{"compound": "CaRh2ZnSi", "space_group": "I4mm", "system": "at 5 GPa", "method": "rMS-RPBEl", "density of states within about 0.2 eV of the Fermi energy [states/eV per atom]": 0.204}
{"compound": "AlZn", "space_group": "Cm", "method": "WC", "density of states within about 0.2 eV of the Fermi energy [states/eV per atom]": 0.314}
{"compound": "W3Ge", "space_group": "Pm-3n", "method": "r²SCAN", "density of states within about 0.2 eV of the Fermi energy [states/eV per atom]": 0.445}
{"compound": "Nb4C2SeSTe2", "space_group": "Cm", "system": "+1.5% biaxial strain parallel to (100), zero out-of-plane strain", "method": "r²SCAN", "density of states within about 0.2 eV of the Fermi energy [states/eV per atom]": 0.182}
{"compound": "TaWMoRu", "space_group": "F-43m", "method": "AM05", "density of states within about 0.2 eV of the Fermi energy [states/eV per atom]": 0.743, "average Fermi velocity [10⁵ m/s]": 4.052}
{"compound": "PtPdIn", "space_group": "C2/m", "system": "+3.6% shear strain between [010] and [001]", "method": "v2-sregTM", "density of states within about 0.2 eV of the Fermi energy [states/eV per atom]": 0.326}
{"compound": "RhNi7", "space_group": "Fm-3m", "method": "PBEsol+SOC", "density of states within about 0.2 eV of the Fermi energy [states/eV per atom]": 1.740, "largest atomic spin magnetic moment [Bohr magnetons]": 0.761, "maximum on-site orbital magnetic moment (absolute value) [Bohr magnetons]": 0.064}
{"compound": "Y3NiAl3Ge2", "space_group": "P-62m", "method": "LDA", "density of states within about 0.2 eV of the Fermi energy [states/eV per atom]": 0.507}
{"compound": "CaCo2Ge2", "space_group": "I4/mmm", "method": "TM", "density of states within about 0.2 eV of the Fermi energy [states/eV per atom]": 0.405}
{"compound": "TbRu2B2", "space_group": "I4/mmm", "method": "vdW-DF-cx+U", "density of states within about 0.2 eV of the Fermi energy [states/eV per atom]": 1.204, "DOS spin polarization near E_F [%]": -50.50, "largest atomic spin magnetic moment [Bohr magnetons]": 5.816}
{"compound": "ScZnAu4", "space_group": "Cmmm", "method": "TM", "density of states within about 0.2 eV of the Fermi energy [states/eV per atom]": 0.467}
{"compound": "TaInS2", "space_group": "P-6m2", "system": "+1.2% uniaxial strain along [0001]", "method": "TM", "density of states within about 0.2 eV of the Fermi energy [states/eV per atom]": 0.341, "average Fermi velocity [10⁵ m/s]": 5.152, "E_strained − E_unstrained [meV atom⁻¹]": 1.409, "applied uniaxial stress (σ > 0 for tension) [GPa]": 1.687}
{"compound": "Sr2Mg2Pt2Si3Ge", "space_group": "C2", "method": "WC", "remark": "doubtful", "density of states within about 0.2 eV of the Fermi energy [states/eV per atom]": 0.371}
{"compound": "ScCu2Sn3", "space_group": "P6/mmm", "method": "HSE06", "density of states within about 0.2 eV of the Fermi energy [states/eV per atom]": 0.444, "elastic tensor component C11 [GPa]": 66.83, "elastic tensor component C12 [GPa]": 77.72, "elastic tensor component C13 [GPa]": 45.58, "elastic tensor component C33 [GPa]": 132.2, "elastic tensor component C44 [GPa]": -20.29}
{"compound": "Ti5Te", "space_group": "C2/m", "system": "using the Zr5Te cell parameters", "method": "HSE06", "remark": "doubtful: it relaxed to a cell whose proportions differ from the given one's by over 8%", "density of states within about 0.2 eV of the Fermi energy [states/eV per atom]": 0.625}
{"compound": "TiRhPt", "space_group": "Imm2", "method": "r²SCAN", "density of states within about 0.2 eV of the Fermi energy [states/eV per atom]": 0.952, "average Fermi velocity [10⁵ m/s]": 2.819, "direction-averaged ω_p [eV]": 4.531, "(ρλ)_avg over directions [10⁻¹⁶ Ω m²]": 10.59}
{"compound": "HfNiGe2", "space_group": "P4/nmm", "method": "HSE06", "density of states within about 0.2 eV of the Fermi energy [states/eV per atom]": 0.373, "Hill shear modulus [GPa]": 73.40, "E_Hill [GPa]": 186.0, "elastic tensor component C11 [GPa]": 214.3, "elastic tensor component C12 [GPa]": 75.46, "elastic tensor component C13 [GPa]": 104.2}
{"compound": "MgLa2GaN", "space_group": "P4/mmm", "method": "PBEsol+SOC", "density of states within about 0.2 eV of the Fermi energy [states/eV per atom]": 0.420}
{"compound": "Mg4IrPdIn2", "space_group": "P-6m2", "method": "r2SCAN+rVV10", "density of states within about 0.2 eV of the Fermi energy [states/eV per atom]": 0.483}
{"compound": "ordered Hf0.5Zr0.5Mn2", "space_group": "F-43m", "method": "HSE06", "density of states within about 0.2 eV of the Fermi energy [states/eV per atom]": 0.668, "DOS spin polarization near E_F [%]": -39.65, "largest atomic spin magnetic moment [Bohr magnetons]": 3.816}
{"compound": "ZrCoNi4", "space_group": "F-43m", "system": "at 2.5 gigapascals", "method": "PBEsol", "density of states within about 0.2 eV of the Fermi energy [states/eV per atom]": 1.245, "DOS spin polarization near E_F [%]": -54.36, "largest atomic spin magnetic moment [Bohr magnetons]": 1.571}
{"compound": "AuAsTe4", "space_group": "C2/m", "method": "PBEsol", "density of states within about 0.2 eV of the Fermi energy [states/eV per atom]": 0.482}
{"compound": "NiIn2", "space_group": "Fm-3m", "system": "using the PdIn2 cell parameters", "method": "TM", "density of states within about 0.2 eV of the Fermi energy [states/eV per atom]": 0.492, "average Fermi velocity [10⁵ m/s]": 8.994, "largest atomic spin magnetic moment [Bohr magnetons]": 0.000}
{"compound": "TiCu2Sb", "space_group": "P4/mmm", "method": "r2SCAN+SOC", "density of states within about 0.2 eV of the Fermi energy [states/eV per atom]": 0.423, "average Fermi velocity [10⁵ m/s]": 4.787}